We ran N12 on Au3InSb2 (#63) (-1% uniaxial deformation along [100]) and found that its reflectance R at λ = 589 nm is 78.42 %, its real refractive index (589 nm) is 1.762, its imaginary refractive index (589 nm) is 5.002, its real refractive index (193 nm) is 0.901 and its imaginary refractive index (193 nm) is 1.863.
When V2Ag5 (I4/mmm) (on the lattice of Ti2Ag5) is calculated with AM05, the reflectance R at λ = 589 nm is 65.11 %, the real refractive index (589 nm) is 2.215, the imaginary refractive index (589 nm) is 3.881, the real refractive index (193 nm) is 0.892 and the imaginary refractive index (193 nm) is 1.642.
We ran r2SCAN on C40 TaSi2 (P6422) and found that its reflectance R at λ = 589 nm is 49.03 %, its real refractive index (589 nm) is 4.962, its imaginary refractive index (589 nm) is 1.843, its real refractive index (193 nm) is 2.144 and its imaginary refractive index (193 nm) is 3.465. In experiments on it, the refractive index is 3.607.
We ran G0W0+BSE on Al2SiO5 (#58) (at 8 GPa) and found that its reflectance R at λ = 589 nm is 5.974 %, its real refractive index (589 nm) is 1.647, its real refractive index (193 nm) is 1.809 and its imaginary refractive index (193 nm) is 0.000. Experiment gives Al2SiO5 (andalusite, Pnnm) at ambient pressure a refractive index of 1.64 (approximate average index).